Calculated properties

- SiC (F-43m), interstitial H at the C core of the 30° Shockley partial, Burgers vector 1/6⟨112⟩, line along ⟨110⟩, glide plane (111), core structure: glide set, with its core atoms paired along the line, one defect per 12.3 Å of line: DFT (r2SCAN) H nearest-neighbour distance at the dislocation core (q = 0) 1.10 Å, q_Löwdin(H) at the dislocation core, defect charge q = 0 0.17 e, distance of the lowest-energy site from the dislocation core centre, charge state 0 0.5 Å, ΔV/V (Voronoi) of its most favorable site in the clean core (q = 0) 3.6 %